DFT results

diamond cubic Si (Fd3̄m, No. 227), Ta interstitial (Taᵢ), defect charge +2, spin moment 3 μB, concentration 1·10²⁰ cm⁻³, neglecting scattering by free electrons and holes / HSE06 (partly with r²SCAN force constants) + T-matrix and Boltzmann transport (remark: the same calculation in r2SCAN missed its lab check on dopants that give free carriers; leaves out scattering by the defect's spin or reorientation) / κph at 300 K for a 20 nm phonon-boundary scattering length: 11.1 W m⁻¹ K⁻¹ / κph at 300 K for a 100 nm phonon-boundary scattering length: 18.3 W m⁻¹ K⁻¹ / κph at 300 K for a 1000 nm phonon-boundary scattering length: 25.5 W m⁻¹ K⁻¹
corundum-type Ga₂O₃, As on the O site (As_O), charge state +5, off-site As (interstitial–vacancy-like), free-carrier scattering neglected, defect concentration 1×10²⁰ cm⁻³, directionally averaged / HSE06 (partly with r²SCAN force constants) + T-matrix and Boltzmann transport (remark: the same calculation in r2SCAN missed its lab check on dopants that give free carriers; the defect's scattering is probably a little low; rough, as a distortion around the defect is nearly unstable) / lattice thermal conductivity κL at 300 K including only the force-constant perturbation of the defect: 8.10 W m⁻¹ K⁻¹